Simulation summary

When the N_{O}–N_{O} pair in o-hafnium dioxide (Pca21) (charge -1, spin 1/2, on the O site with 3 Hf at a mean 2.10 Å and the O site with 4 Hf at a mean 2.18 Å, about C1 symmetry, nucleus: Hf with 6 O at 2.02 to 2.24 Å and 1 N at 2.17 Å, 2.17 Å from the atom with the most spin) is calculated with HSE06 (remark: this charge is never the stable one; the electron may be partly the host's own; the isotropic part lacks core polarization), the isotropic ¹⁷⁷Hf hyperfine coupling a is -18.9 MHz and the axial ¹⁷⁷Hf hyperfine coupling b (A∥ = a + 2b) is -0.69 MHz.
We ran r²SCAN on HSE06 geometries on the F_{O}–H_{i} pair in hafnium orthosilicate (I41/amd) (charge -1, spin 1/2, about C1 symmetry, nucleus: Hf with 7 O at 2.16 to 2.34 Å and 1 F at 2.26 Å, with the most spin) (remark: hardly checked against measurements for such a metal; this charge is never the stable one; the orbital term is left out, and may be large; the isotropic part lacks core polarization) and found that its isotropic ¹⁷⁷Hf hyperfine coupling a is -16.4 MHz and its axial ¹⁷⁷Hf hyperfine coupling b (A∥ = a + 2b) is -10.6 MHz.
When C on O's site next to Ta on Hf's site in HfZrO4 (Pc) (polar orthorhombic phase, Hf and Zr in alternate (001) planes, charge 0, spin 1/2, on the O site with 2 Hf and 1 Zr at a mean 2.11 Å, about C1 symmetry, nucleus: Hf with 6 O at 2.05 to 2.25 Å and 1 C at 2.23 Å, 2.23 Å from the atom with the most spin) is calculated with DD-PBE0 on HSE06 geometries (remark: hardly checked against measurements for such a metal; this charge is never the stable one; the isotropic part lacks core polarization), the isotropic ¹⁷⁷Hf hyperfine coupling a is -11.1 MHz and the axial ¹⁷⁷Hf hyperfine coupling b (A∥ = a + 2b) is 0.62 MHz.
When Hf on Ge's site next to Hf on Ge's site in alpha-quartz GeO2 (P3121) (charge +1, spin 1/2, about C1 symmetry, nucleus: Hf with 4 O at 1.91 to 2.09 Å, part of the defect, 2.09 Å from the atom with the most spin) is calculated with PBEsol on HSE06 geometries (remark: a lower, rearranged state exists; the isotropic part lacks core polarization), the isotropic ¹⁷⁷Hf hyperfine coupling a is -20.1 MHz and the axial ¹⁷⁷Hf hyperfine coupling b (A∥ = a + 2b) is 4.36 MHz.
We ran PBEsol on HSE06 geometries on the F_{O}–Hf_{Al} pair in sapphire (aluminium oxide) (charge -1, spin 1/2, about C1 symmetry, nucleus: Hf with 5 O at 2.05 to 2.37 Å and 1 F at 2.11 Å, part of the defect and with the most spin) (remark: hardly checked against measurements for such a metal; the orbital term is left out, and may be large; the isotropic part lacks core polarization) and found that its isotropic ¹⁷⁷Hf hyperfine coupling a is 17.5 MHz and its axial ¹⁷⁷Hf hyperfine coupling b (A∥ = a + 2b) is -17.6 MHz.
We ran PBEsol on HSE06 geometries on a Hf_{C} center in carbon (Fd-3m) (charge -1, spin 1/2, about D2d symmetry, nucleus: Hf with 12 C at 1.92 to 2.60 Å, part of the defect and with the most spin) (remark: hardly checked against measurements for such a metal; the orbital term is left out, and may be large; the isotropic part lacks core polarization) and found that its isotropic ¹⁷⁷Hf hyperfine coupling a is -3.78 MHz and its axial ¹⁷⁷Hf hyperfine coupling b (A∥ = a + 2b) is -7.74 MHz.